When a lithium indium ditelluride(11-20) slab (P3m1, No. 156) (t_film = 11.3 Å) is calculated with PBEsol, the CBM depth below vacuum is 4.45 eV.

When a PbZnS2(0 1 0) slab (Cm, No. 8) (t_film = 3.8 Å) is calculated with PBE0@PBE (remark: doubtful: the cells may differ in a second way, such as a distortion that only some of them made, so their differences needn't come from the stated change), the ionization potential (IP) is 6.58 eV.

When an orthorhombic magnesium silicon nitride(1 0 0) slab (Pna21, No. 33) (t_film = 7.9 Å) is calculated with PBE (remark: doubtful: it includes the strain energy of another functional's geometry), the surface energy γ is 1.99 J m-2.

When a GaAlSb2(11-20) slab (R3m, No. 160) (t_film = 13.0 Å) is calculated with PBEsol, the nearest-neighbor distance averaged over all atoms is 2.647 angstrom, the geometric slab thickness excluding atomic radii is 11.49 angstrom and the shortest interatomic distance is 2.626 angstrom.